Simulation summary

bare CoSi2(111), ending in a Si-Co-Si trilayer, Cl atom (bonded to Si and Co of the surface) of reacted HfCl4 (split into Cl3Hf (on Co and Si) and Cl (on Co and Si)), coverage 0.91 per nm²
functional: r²SCAN+rVV10
remark: other products may be lower
distance from adsorbate Cl to the bonded surface Si atom: 2.16 Å
distance from adsorbate Cl to the bonded surface Co atom: 2.42 Å
vertical offset Δz from the highest non-H atom of the pre-adsorption surface: 1.6 Å